{"compound": "Li2O", "space_group": "Fm-3m", "system": "Ge substituting for O, 1 in 16", "method": "r²SCAN", "total spin moment per cell [μB]": 2}
{"compound": "HfGe4SiN8", "space_group": "R3m", "system": "neutral Ge vacancy (6-fold site), supercell of 28 atoms", "method": "r²SCAN", "total spin moment per cell [μB]": 1.922, "largest on-site spin moment [μB]": 0.555}
{"compound": "Sr2OsO6", "space_group": "P-3", "system": "Sc substituting for Sr, 1 in 6", "method": "r²SCAN", "total spin moment per cell [μB]": 1, "largest on-site spin moment [μB]": 0.243}
{"compound": "Mg2SiO4 (dimagnesium silicate)", "space_group": "Cmc2_1", "system": "Co incorporated on the Mg sublattice (6-fold site), 5% Co doping", "method": "r²SCAN", "total spin moment per cell [μB]": 3, "largest on-site spin moment [μB]": 2.568}
{"compound": "wurtzite gallium mononitride", "system": "Co incorporated on the Ga sublattice, 1/18 substitution", "method": "r²SCAN", "total spin moment per cell [μB]": 4, "largest on-site spin moment [μB]": 2.744}
{"compound": "Cs3H2Br", "space_group": "P-3m1", "system": "neutral Cs vacancy (next to 6 H), 24-atom cell", "method": "r²SCAN", "total spin moment per cell [μB]": 1, "largest on-site spin moment [μB]": 0.064}
{"compound": "magnesium silver titanium selenide (MgAg2TiSe4)", "space_group": "I-4", "system": "neutral Ti-on-Mg antisite defect, supercell of 32 atoms", "method": "GGA-PBEsol", "remark": "doubtful: the moment doesn't fit the electron count, so bands are partly filled on this k-mesh", "total spin moment per cell [μB]": 1.788, "largest on-site spin moment [μB]": 0.858}
{"compound": "ordered SrHf0.5Ti0.5O3", "space_group": "C2/m", "system": "neutral F interstitial, supercell of 30 atoms", "method": "GAM", "total spin moment per cell [μB]": 1, "largest on-site spin moment [μB]": 0.420}
{"compound": "Ge2Bi2Te5", "space_group": "R3m", "system": "In incorporated on the Ge sublattice (site 2 of 2), 1/8 substitution", "method": "r²SCAN+rVV10", "total spin moment per cell [μB]": 0.917, "largest on-site spin moment [μB]": 0.106}
{"compound": "ordered VCl1.5Br1.5", "space_group": "P-62m", "system": "Mn incorporated on the vanadium sublattice, 1/6 substitution", "method": "HSE06+D3(BJ)", "total spin moment per cell [μB]": 14, "largest on-site spin moment [μB]": 4.403}
{"compound": "Mn-Fe-Al compound Mn4FeAl5", "space_group": "P4/mmm", "system": "neutral Al vacancy (site 1 of 3), supercell of 40 atoms", "method": "BEEF-vdW", "remark": "doubtful", "total spin moment per cell [μB]": 39.67}
{"compound": "hexagonal dilithium peroxide", "system": "Co incorporated on the Li sublattice (site 1 of 2), 1/36 substitution", "method": "EV93", "total spin moment per cell [μB]": 2, "largest on-site spin moment [μB]": 1.903}
{"compound": "Ga8N7P", "space_group": "Cm", "system": "neutral Ga vacancy (site 3 of 6), supercell of 32 atoms", "method": "HSE", "remark": "doubtful: the moment doesn't fit the electron count, so bands are partly filled on this k-mesh", "total spin moment per cell [μB]": 0.889, "largest on-site spin moment [μB]": 0.075}
{"compound": "Pb4AsI5", "space_group": "P-1", "system": "neutral Pb-on-I antisite defect (site 1 of 3), supercell of 30 atoms", "method": "LDA", "remark": "doubtful", "total spin moment per cell [μB]": 0.495, "largest on-site spin moment [μB]": 0.278}
{"compound": "ThOHCl", "space_group": "R-3m", "system": "neutral Cl vacancy, supercell of 32 atoms", "method": "LDA", "total spin moment per cell [μB]": 0.998, "largest on-site spin moment [μB]": 0.106}
{"compound": "cadmium rhodium oxide (CdRh2O4)", "space_group": "Fd-3m", "system": "neutral Rh vacancy, supercell of 28 atoms", "method": "vdW-DF-cx", "remark": "doubtful: the moment doesn't fit the electron count, so bands are partly filled on this k-mesh", "total spin moment per cell [μB]": 0.784, "largest on-site spin moment [μB]": 0.131}
{"compound": "LuVO4", "space_group": "C2/c", "system": "Pd substituting for Lu, 1 in 4", "method": "GGA-PBEsol", "total spin moment per cell [μB]": 1, "largest on-site spin moment [μB]": 0.490}
{"compound": "radium zirconium tin oxide (Ra2ZrSnO6)", "space_group": "Fm-3m", "system": "K incorporated on the Ra sublattice, 1/8 substitution", "method": "GGA-PBEsol", "remark": "doubtful", "total spin moment per cell [μB]": 1}
{"compound": "HfV2O7 (hafnium vanadate)", "space_group": "Pa-3", "system": "La incorporated on the Hf sublattice, 1/4 substitution", "method": "r²SCAN", "total spin moment per cell [μB]": 1, "largest on-site spin moment [μB]": 0.052}
{"compound": "sodium calcium aluminum antimonide (Na3Ca3AlSb4)", "space_group": "P6_3mc", "system": "neutral Na vacancy, supercell of 44 atoms", "method": "HSE", "remark": "doubtful", "total spin moment per cell [μB]": 0.500, "largest on-site spin moment [μB]": 0.032}
{"compound": "Al3PAs2", "space_group": "P6_3mc", "system": "Si incorporated on the As sublattice (site 1 of 2), 1/16 substitution", "method": "r²SCAN", "remark": "doubtful: the moment doesn't fit the electron count, so bands are partly filled on this k-mesh", "total spin moment per cell [μB]": 0.556, "largest on-site spin moment [μB]": 0.133}
{"compound": "potassium silver zirconium sulfide (K2Ag2ZrS4)", "space_group": "C2", "system": "neutral Zr vacancy, supercell of 36 atoms", "method": "GGA-PBEsol", "remark": "doubtful: the moment doesn't fit the electron count, so bands are partly filled on this k-mesh", "total spin moment per cell [μB]": 2.995, "largest on-site spin moment [μB]": 0.381}
{"compound": "cubic barium zirconium oxide", "system": "As incorporated on the O sublattice, 1/24 substitution", "method": "PBEsol+SOC", "total spin moment per cell [μB]": 0.976, "largest on-site spin moment [μB]": 0.309, "maximum absolute m_orb over all atomic sites [μB]": 0.004}
{"compound": "LaBSiO5", "space_group": "P3_1", "system": "neutral Cu interstitial, supercell of 24 atoms", "method": "optPBE-vdW", "total spin moment per cell [μB]": 1, "largest on-site spin moment [μB]": 0.207}